Compound  Case  Functional  Remark  Result
monteponite (CdO)  C dopant on an O site, at the allowed chemical potentials that minimize its formation energy  r²SCAN with HSE06 band edges  further charges may be stable  formation energy with Fermi level at valence band top (charge +4) -0.75 eV
R-3m CuRhO2(10-14) covered by Pm-3m RbHgF3(100)  -  r²SCAN+rVV10  -  work of separation 0.82 J/m²; interface dipole -0.73 eV